[HSE06] orthorhombic Ni₅Ga₃ (Cmmm), r2SCAN-optimized geometry with lattice parameters c < a < b: Fermi velocity averaged over the Fermi surface = 6.05 ×10⁵ m/s
[ωB97M-V//ωB97X-D3(BJ)] gas-phase fragmentation [SiH(OH)]⁺ → [SiH]⁺ + OH (remark: not checked against measurements): dissociation energy D_0 = 4.19 eV
[r²SCAN+rVV10//rev-vdW-DF2] AlCl₂I(a) → AlClI(a) + Cl(a) on the Al-terminated (110) face of Al₃Ti (remark: the same calculation in rev-vdW-DF2 missed its lab check): energy barrier for the surface reaction from the adsorbed initial state = 0.23 eV, energy of the activated complex relative to the reactant in the gas phase = -2.03 eV
[harmonic transition-state theory on rev-vdW-DF2] dissociation of adsorbed SiCl into adsorbed Cl and Si on Ir(111) (remark: this method missed its lab check on barriers): 200 °C forward rate constant, log10(k/s⁻¹) = 3.0, 300 °C forward rate constant, log10(k/s⁻¹) = 4.7, 400 °C forward rate constant, log10(k/s⁻¹) = 5.9, log10 of the reverse reaction rate per site in s⁻¹ at unit coverages and 300 °C = 9.3
[scalar-relativistic r²SCAN] isolated system of one neutral chlorine atom and one neutral chromium atom, lowest electronic state identified: energy of the next electron configuration found above the lowest at 1 Å separation = 0.41 eV, energy of the next electron configuration found above the lowest at 1.1 Å separation = 0.81 eV, energy of the next electron configuration found above the lowest at 1.2 Å separation = 0.18 eV, energy of the next electron configuration found above the lowest at 1.3 Å separation = 0.23 eV, energy of the next electron configuration found above the lowest at 1.4 Å separation = 0.48 eV, energy of the next electron configuration found above the lowest at 1.5 Å separation = 0.78 eV
[r²SCAN+rVV10] α-cristobalite SiO2(101) with 4.9 single silanols per nm², reaction O-H* + GaEt3 → O-GaEt2* + C2H6 (first ligand exchange), 1.63 nm² cell: new Ga-O bond length in the product = 1.84 Å
[HSE06] c-BN, defect pair of O at the N position and a N monovacancy, lowest-energy structure taken separately for each charge (remark: the pair may not be bound; not checked against measurements): ε(+2/0) − E_VBM at ΔV/V = -1.5% (hydrostatic) = 3.019 eV, ε(+2/0) − E_VBM at ΔV/V = +1.5% (hydrostatic) = 3.059 eV, charge transition level ε(+2/0) relative to the VBM at -2% biaxial strain in the (001) plane, most favorable defect orientation = 2.823 eV, charge transition level ε(+2/0) relative to the VBM at +2% biaxial strain in the (001) plane, most favorable defect orientation = 2.871 eV, defect level E(+2/0) − Ev in the most stable orientation, uniaxially stressed along [110] to -1% strain = 2.910 eV, defect level E(+2/0) − Ev in the most stable orientation, uniaxially stressed along [110] to +1% strain = 2.922 eV
[DD-PBE0 on HSE06 geometries] A-La₂O₃, Al at the La position, charge -1, spin 1/2, about Cs symmetry, nucleus: La with 7 O at 2.32 to 2.73 Å, 3.86 Å from the atom with the most spin, mean of 2 alike (remark: the cell is far too small for this state): net spin within the atom's Voronoi cell = 0.005 electrons
[RPBE ΔSCF on r²SCAN+rVV10 geometries] bare Ru(0001) surface, Al atom (in C2H6Al; bonded to 2 C, and to 3 Ru of the surface) of the adsorbed product of the step AlMe3 → AlMe2* + Me*, adsorbed at a surface density of 0.99 × 10¹⁴ per cm² (remark: not checked against measurements; the product may have lower forms): core-level Al 2p3/2 binding-energy shift (relative to Al bonded to 3 C in gaseous AlMe3, after adding the adsorbate-free surface's work function) = -1.89 eV
[HSE06] V_O in a-In-Zn-O (In:Zn = 2:1), simulation cell of 168 atoms, sample ID 7, Fermi level at the conduction band bottom, energies vs. ½O₂ (remark: a learned potential made the glass; not checked against measurements): ΔEf of the most stable configuration among the sites, q = +2 = 1.41 eV, ΔEf of the most stable configuration among the sites, q = 0 = 2.25 eV
[r²SCAN-D4/SMD//B3LYP-D4] phosphorus–oxygen bond rupture in a cluster model of P2O5–SiO2 glass, PO(OH)₂-OPO(OH)₂, on reaction with the OH⁻ anion in aqueous media, dissociative mechanism, 3 additional explicit waters, etchant concentration 1 mol/L (remark: this method missed its lab check): overall free-energy barrier ΔG‡ (25 °C, largest climb from the reactants or any earlier minimum) = 110.2 kJ mol⁻¹, decadic logarithm of the Eyring–Polanyi rate per bond in s⁻¹ at 25 °C with etchant at 1 mol dm⁻³ = -6.5
[harmonic transition-state theory on RPBE//rev-vdW-DF2] SiH₃N(CH₃)₂(a) → SiH₂N(CH₃)₂(a) + H(a) on the Si-terminated (110) face of Mo₃Si: 200 °C forward rate constant, log10(k/s⁻¹) = 10.3, 300 °C forward rate constant, log10(k/s⁻¹) = 10.9, 400 °C forward rate constant, log10(k/s⁻¹) = 11.3, base-10 logarithm of the reactive sticking coefficient at 300 °C = 0.0
[r2SCAN] amorphous 4:1:1 indium-gallium-zinc oxide, Zn atom (with a share of the trapped electrons; neighbours O at 1.97, 1.98 and 2.47 Å; nearest metal In at 2.53 Å; 2.32 Å from the defect) at interstitial H (charge -1; as a hydroxyl; nearest metals Zn at 2.3 Å, In at 2.5 Å, In at 2.6 Å, In at 2.6 Å and In at 2.8 Å) (remark: a learned potential made the glass; it may ionize in a larger cell; metals trap two of the electrons, and in HSE06 such forms are almost never as stable as charge +1): ns(defect) − ns(no defect) within the same atom's sphere = 0.09
[ωB97M-V//ωB97X-D3(BJ)] gas-phase formation of TiHF₃ and BH₂F from TiF₄ and BH₃ via ligand exchange (remark: not checked against measurements): enthalpy change of the reaction at 298 K = 40.7 kJ mol⁻¹, molar Gibbs energy change on reaction at 100 °C and a pressure of 1 bar = 30.7 kJ mol⁻¹, molar Gibbs energy change on reaction at 200 °C and a pressure of 1 bar = 28.2 kJ mol⁻¹, molar Gibbs energy change on reaction at 300 °C and a pressure of 1 bar = 25.8 kJ mol⁻¹, molar Gibbs energy change on reaction at 400 °C and a pressure of 1 bar = 23.4 kJ mol⁻¹
[r2SCAN] amorphous 3:1:2 indium-gallium-zinc oxide, Ga atom (neighbours O at 1.83, 1.84, 1.87 and 1.89 Å; nearest metal Ga at 2.78 Å), defect-free, melt-quenched sample 6 (remark: not checked against measurements; a learned potential made the glass): Ga 1s binding energy shift without final-state effects, relative to the Ga average in the defect-free film = 0.08 eV
[PBEsol + Boltzmann transport with a constant mean free path] triclinic Ta₆S (P1̄), r2SCAN cell and atomic positions, with b > c > a (remark: not checked against measurements): transverse orbital magnetoresistance ratio averaged over three axes for field times mean free path of 100 T nm = 4.0 %, transverse orbital magnetoresistance ratio averaged over three axes for field times mean free path of 1000 T nm = 98 %, longitudinal orbital MR ratio [ρ(B) − ρ(0)]/ρ(0) at Bℓ = 100 T nm, three-axis mean = 2.3 %, longitudinal orbital MR ratio [ρ(B) − ρ(0)]/ρ(0) at Bℓ = 1000 T nm, three-axis mean = 42 %